Calculated properties

r2SCAN+rVV10 with HSE06 band edges gives R-3m Y2C(10-14) on Pmc21 ScAlN2(010) [wurtzite (10-10)] (remark: this method failed a lab check: a barrier's change between two metals on one substrate) an electron Schottky barrier of 1.08 eV and a hole Schottky barrier of 3.13 eV.
r2SCAN+rVV10 with HSE06 band edges predicts that Ba2NF(10-14) with a dimolybdenum nitride (101) overlayer (remark: this method failed a lab check: a barrier's change between two metals on one substrate) has an electron Schottky barrier of 0.241 eV and a hole Schottky barrier of 1.60 eV.
r2SCAN+rVV10 with HSE06 band edges gives boron phosphide (110) with a platinum silicide (101) overlayer (remark: this method failed a lab check: a barrier's change between two metals on one substrate) an electron Schottky barrier of 1.13 eV and a hole Schottky barrier of 0.821 eV.
r2SCAN+rVV10 with HSE06 band edges predicts that hexagonal cadmium selenide (11-20) with a Hf5Si3(0001) overlayer (remark: this method failed a lab check: a barrier's change between two metals on one substrate) has an electron Schottky barrier of -0.169 eV and a hole Schottky barrier of 1.63 eV.
r2SCAN+rVV10 with HSE06 band edges predicts that lead zirconate (001) with a cobalt monosilicide (100) overlayer (remark: this method failed a lab check: a barrier's change between two metals on one substrate) has an electron Schottky barrier of 0.923 eV and a hole Schottky barrier of 2.61 eV.
r2SCAN+rVV10 with HSE06 band edges gives InGaAs2(100) [zincblende (110)] with a titanium monosilicide (110) overlayer (remark: this method failed a lab check: a barrier's change between two metals on one substrate) an electron Schottky barrier of 0.0844 eV and a hole Schottky barrier of 0.475 eV.
r2SCAN+rVV10 with HSE06 band edges gives Cu3AsS4(110) with a hafnium(10-10) overlayer (remark: this method failed a lab check: a barrier's change between two metals on one substrate) an electron Schottky barrier of 0.254 eV and a hole Schottky barrier of 0.716 eV.
r2SCAN+rVV10 with HSE06 band edges predicts that CaMg2Sb2(0001) with a tetragonal yttrium disilicide (103) overlayer (remark: this method failed a lab check: a barrier's change between two metals on one substrate) has an electron Schottky barrier of 0.900 eV and a hole Schottky barrier of 0.275 eV.
r2SCAN+rVV10 with HSE06 band edges predicts that InGaAs2(112) [zincblende (110)] with an indium(101) overlayer (remark: this method failed a lab check: a barrier's change between two metals on one substrate) has an electron Schottky barrier of 0.191 eV and a hole Schottky barrier of 0.368 eV.
r2SCAN with HSE06 band edges gives Y3Si5 deposited on silicon(001) an electron Schottky barrier of 0.289 eV and a hole Schottky barrier of 0.830 eV.
r2SCAN+rVV10 with HSE06 band edges gives Pnma Ni2Si(101) on Pmmm KAuO2(011) (remark: this method failed a lab check: a barrier's change between two metals on one substrate) an electron Schottky barrier of 1.37 eV and a hole Schottky barrier of 1.53 eV.
r2SCAN with HSE06 band edges predicts that ruthenium deposited on AlGaSb2(110) (remark: this method failed a lab check: a barrier's change between two contacts on one III–V crystal; this method failed a lab check: a barrier's change between two nitrides or other such compounds on Si or Ge) has an electron Schottky barrier of 0.397 eV and a hole Schottky barrier of 0.451 eV.